DFT results

Within PBE+U+D3(BJ)-ATM, Hf2SnSiO8 (space group I-4m2) is found to have a conduction-band effective mass of 0.55 m₀.
Within r2SCAN meta-GGA, a (010) thin film of ZrO2 (approx. thickness 10 Å, S instead of the outermost O) is found to have a conduction band minimum below the vacuum level of 4.7 eV.
A neutral Na-on-As antisite in NaMnAs (space group P4/nmm) (periodic cell with 24 atoms) was studied in DFT (PBEsol), where its average outward displacement of the defect's nearest neighbors equals -0.069 angstrom and its greatest distance moved by any host atom equals 0.346 angstrom.
Within PBE+D3(BJ), a neutral S-on-Se antisite (site 5 of 7) in TaPt3SSe7 (space group P3m1) (36-atom cell) is found to have a D(E) averaged from about 0.4 eV below to about 0.4 eV above E_F of 0.307 states/eV per atom.